First-principles data

ZnZrO3 [R3c], (11-20) surface, 7.9 Å film; GGA-PBEsol; electron affinity χ 3.27 eV
(11$\bar{2}$0)-oriented wurtzite cadmium oxide surface [P6$_{3}$mc, No. 186], film 5.5 angstroms in thickness; GGA-PBEsol; electron affinity χ 4.95 eV
In2GaAs3 [P3m1], (11-20) surface, 4.3 Å film; HSE; electron affinity χ 3.42 eV
(111)-oriented carbon surface [Fd$\bar{3}$m, No. 227], hydrogen-terminated film, 18.6 Å thick; r²SCAN; electron affinity χ 0.48 eV
Si6As5P, sheet; r2SCAN+D3(BJ) (remark: doubtful); electron affinity χ 3.89 eV
BN, sheet, under +1.6% of biaxial strain in its plane; PBE0@PBE; electron affinity χ 0.70 eV
(10$\bar{1}$0)-oriented wurtzite cadmium selenide surface, film 3.7 angstroms in thickness; GGA-PBE; electron affinity χ 3.81 eV [experiment: CdSe (wurtzite, P63mc): electron affinity 4.95 eV (300 K)]
cobalt(II) chloride [P$\bar{3}$m1, No. 164], nanosheet, 3L; rev-vdW-DF2; electron affinity χ 6.29 eV
mercury selenide, (110)-oriented slab, thickness ≈ 9 Å; WC; electron affinity χ 4.73 eV
BiSb3Te6 [Pm], sheet, 2 layers; PBEsol+D3; electron affinity χ 4.44 eV
(0001)-oriented layered hexagonal aluminum nitride surface, film 12.6 angstroms in thickness; GGA-PBEsol; electron affinity χ 1.92 eV [experiment: AlN (phase not stated): electron affinity 1.9 eV (clean surface, approximate)]
NaNO2 [Imm2], (110) surface, 12.1 Å film; revTPSS; electron affinity χ 3.02 eV
(11$\bar{2}$0)-oriented Cd$_{2}$MgSeTe$_{2}$ surface [P3m1, No. 156], film 6.8 angstroms in thickness; GGA-PBEsol; electron affinity χ 3.92 eV
Ge3Si [P3m1], (11-20) surface, 6.0 Å film, hydrogen-capped; SCAN; electron affinity χ 3.10 eV
(101)-oriented bismuth oxyselenide surface [I4/mmm, No. 139], film 11.1 angstroms in thickness; PBE+D3; electron affinity χ 3.18 eV
(11$\bar{2}$0)-oriented InGaO$_{3}$ surface [R3c, No. 161], film 7.9 angstroms in thickness; GGA-PBEsol; electron affinity χ 5.49 eV
InGa$_{5}$Te$_{5}$Se, nanosheet; GGA-PBE (remark: doubtful); electron affinity χ 3.97 eV
Mo$_{3}$Se$_{2}$STe$_{3}$, nanosheet; rSCAN (remark: doubtful); electron affinity χ 3.63 eV
(110)-oriented gallium arsenide surface, film 16.3 angstroms in thickness; HSE06@PBE; electron affinity χ 4.00 eV [experiment: electron affinity 4.07 eV (single crystal, (110) face, photoelectric threshold minus gap)]
(101)-oriented LiCuS surface [P4$_{2}$/mmc, No. 131], film 9.5 angstroms in thickness; GGA-PBEsol; electron affinity χ 2.65 eV
monoclinic HfO2 [P21/c], (001) surface, 5.2 Å film; HSE; electron affinity χ 2.31 eV [experiment: HfO2 (phase not stated): electron affinity 2.5 eV]
(100)-oriented ordered Sc$_{0.5}$In$_{0.5}$N surface [C2/m, No. 12], film 20.6 angstroms in thickness; GGA-PBEsol; electron affinity χ 2.67 eV
In2SeS [Pmn21], (100) surface, 6.1 Å film; DFT-LDA; electron affinity χ 4.83 eV
WSSe, sheet; GGA-PBEsol (remark: doubtful); electron affinity χ 3.28 eV
monoclinic Ge3SSeTe(010) [Cm], 10.0 Å film; PW91; electron affinity χ 4.32 eV
zinc selenide, (110)-oriented slab, approximately 8 Å thick, with Te on the outermost Se sites; PBE0@PBE; electron affinity χ 2.70 eV
(010)-oriented monoclinic zirconium dioxide surface, film 7.9 angstroms in thickness; GGA-PBE; electron affinity χ 1.69 eV [experiment: ZrO2 (phase not stated): electron affinity 2.4 eV]
MgZn$_{2}$O$_{3}$, (010)-oriented slab, slab thickness ca. 15 Å, Miller indices {110} in the underlying cubic lattice, Co substitution at the outermost Zn positions; r²SCAN; electron affinity χ 4.57 eV
alpha-cristobalite SiO2 [P41212], (100) surface, 7.4 Å film; HSE06@PBE; electron affinity χ 1.69 eV [experiment: SiO2 (phase not stated): electron affinity 0.9 eV]
(11$\bar{2}$0)-oriented In$_{2}$NP surface [P3m1, No. 156], film 7.6 angstroms in thickness; GGA-PBEsol; electron affinity χ 4.60 eV
Pb2MgSeTe2 [I4mm], (110) surface, 6.3 Å film; GGA-PBEsol; electron affinity χ 4.04 eV
AsGaSe$_{2}$Te [Cm, No. 8], nanosheet, number of layers: 1; HSE (remark: doubtful); electron affinity χ 5.37 eV